DFT results

Compound & Space group & System & Method & Remark & Result \\
\hline
V_O–F complex near the a-Al$_2$O$_3$/a-InGaZn$_4$O$_7$ interface & - & depth in a-Al$_2$O$_3$ = 0.2 Å, relative to interface 1 & HISS & one site in one model; a nearby site is lower; a lower state of another sort isn't counted; a lower structure may be missing; not checked against measurements & passivation reaction energy (negative if exothermic) exchanging atoms with F2 molecules (Fermi level at mid-gap of amorphous InGaZn4O7) -4.03 eV; passivation reaction energy (negative if exothermic) from HF, releasing 1/2 H2 (Fermi level at mid-gap of amorphous InGaZn4O7) -0.99 eV \\
bare Si(100), with buckled dimers (p(2×2)) & - & C atom (in CO; bonded to O, and to Si of the surface) of reacted Mo(CO)6 (split into C5MoO5 (on Si) and CO (on Si)), coverage 0.85 per nm² & HSE06 ΔSCF on r2SCAN+rVV10 geometries & its lab check passed, but had no case like this; other products may be lower; less sure, as electrons probably drifted into a level that the hole pulls down & core-level C 1s binding energy (from the vacuum level of the adsorbate-free surface, calibrated to one measured line) 292.32 eV \\
Mo(CH3NCH2)(N(CH3)2) adsorbed on Mo(110) & - & - & optB88-vdW//rev-vdW-DF2 & the same calculation in rev-vdW-DF2 missed its lab check & formation energy (against Mo(s), CH4(g), NH3(g) and H2(g)) 1.56 eV \\
reduction half-cell [Au(OH)$_2$(H$_2$O)$_2$]⁺ + 2 e⁻ ⇌ [Au(OH)$_2$]⁻ + 2 H$_2$O (aqueous) & - & - & PBE0-D3(BJ)/SMD//B3LYP-D4 with no outer waters and a literature proton hydration energy & the same calculation in ωB97M-V/SMD missed its lab check; the method's mean absolute error on like measurements is 0.38 V & standard reduction potential vs SHE 1.11 V \\
Br-atom loss on electron ionization of gaseous RuO$_2$Br$_2$ (products: RuO$_2$Br⁺ + Br + 2 e⁻) & - & - & r2SCAN-D4//ωB97X-D3(BJ) & not checked against measurements; a ground state's spin is unsure & thermochemical threshold energy at 0 K 12.12 eV \\
monoclinic HfO2 & P21/c & F on O's site next to In on Hf's site, charge 0, on the O site with 3 Hf at 2.04 to 2.14 Å, atom: F with 2 Hf at 2.13 to 2.15 Å, 1 In at 2.37 Å and 4 O at 2.56 to 2.70 Å, part of the defect & r2SCAN ΔSCF & such values missed their lab check, which had only other elements & core-level F 1s binding-energy shift (relative to F on O's site at charge +1) -0.58 eV; initial-state part of the F 1s shift (relative to F on O's site at charge +1) -0.55 eV; final-state (screening) part of the F 1s shift (relative to F on O's site at charge +1) -0.03 eV \\
the gas-phase dissociation SiMe(SiH3)⁻ → SiMe⁻ + SiH3 & - & - & ωB97M-V//ωB97X-D3(BJ) & not checked against measurements & dissociation energy at 0 K 3.12 eV \\
ZnO & - & Fe$_{Zn}$ defect, charge state +1, 5 unpaired electrons, free-carrier scattering neglected, defect concentration 1 × 10²⁰ cm⁻³ & HSE06 (partly with r2SCAN force constants) + T-matrix and Boltzmann transport & the same calculation in r2SCAN missed its lab check on dopants that give free carriers; the defect's scattering is probably a little low; leaves out scattering by the defect's spin or reorientation & lattice thermal conductivity at 300 K (perpendicular to c) 49.7 W/(m K); lattice thermal conductivity at 300 K (along c) 51.1 W/(m K) \\